Mn5Te4 (I4/m), antiferromagnetic order between adjacent (001) planes / r2SCAN / volumetric mass density 6.040 g/cm³ / ⟨d_NN⟩ 2.814 Å
HfGeO4 (Cm) / r2SCAN / volumetric mass density 6.870 g/cm³ / ⟨d_NN⟩ 1.855 Å / cell length a 12.27 Å / b-axis length 3.791 Å / cell length c 6.841 Å / β (conventional cell) 106.7 degrees
ScSbS2 (C2/c) / r2SCAN / volumetric mass density 4.022 g/cm³ / ⟨d_NN⟩ 2.577 Å / cell length a 16.57 Å / b-axis length 3.627 Å / cell length c 6.397 Å / β (conventional cell) 97.43 degrees
LaCo2 (Fd-3m), antiferromagnetic order between adjacent (001) planes / PBEsol / volumetric mass density 9.414 g/cm³ / ⟨d_NN⟩ 2.665 Å
NbV3O8 (P2/m) / PBEsol / volumetric mass density 5.035 g/cm³ / ⟨d_NN⟩ 1.910 Å / cell length a 4.604 Å / b-axis length 2.911 Å / cell length c 9.197 Å / β (conventional cell) 90.61 degrees
TiTaCo4Ag2 (P-4m2) / PBEsol / volumetric mass density 10.95 g/cm³ / ⟨d_NN⟩ 2.574 Å / cell length a 3.640 Å / cell length c 7.788 Å / average Ta-site bond length (12 nearest neighbors) 2.640 Å
Cu4Al4Se7S (Imm2) / r2SCAN / volumetric mass density 4.654 g/cm³ / ⟨d_NN⟩ 2.364 Å / cell length a 7.748 Å / b-axis length 7.786 Å / cell length c 11.20 Å / average Al-site bond length (4 nearest neighbors) 2.396 Å
Pb2MoO4 (I4/mmm) / r2SCAN / volumetric mass density 9.440 g/cm³ / ⟨d_NN⟩ 2.138 Å / cell length a 3.897 Å / cell length c 13.30 Å / average Pb-site bond length (9 nearest neighbors) 2.764 Å